First-principles data

gaseous RuI4, name: ruthenium tetraiodide / G0W0@ωB97X-D3(BJ)//ωB97X-D3(BJ) (remark: not checked against measurements) / binding energy of occupied level 1 (counted from the highest, with levels of like energy grouped) 8.5 eV / binding energy of occupied level 2 (counted from the highest, with levels of like energy grouped) 9.5 eV / binding energy of occupied level 3 (counted from the highest, with levels of like energy grouped) 10.7 eV / binding energy of occupied level 4 (counted from the highest, with levels of like energy grouped) 11.8 eV / binding energy of occupied level 5 (counted from the highest, with levels of like energy grouped) 12.0 eV / binding energy of occupied level 6 (counted from the highest, with levels of like energy grouped) 12.0 eV